Calculated properties

1. CsK2CuF6 in P21/c, monoclinic: r²SCAN n(F 2p) per atom summed over filled states 5.7, centroid of the occupied F 2p PDOS (E_VBM = 0) -1.59 eV
2. Ba2IrO4 in I41/acd, tetragonal: r²SCAN n(Ba 5p) per atom summed over filled states 5.9, occupied Ba 5p band center relative to the Fermi level -12.10 eV, n(Ir 5d) per atom summed over filled states 6.7, occupied Ir 5d band center relative to the Fermi level -3.69 eV, n(O 2p) per atom summed over filled states 5.1, occupied O 2p band center relative to the Fermi level -3.59 eV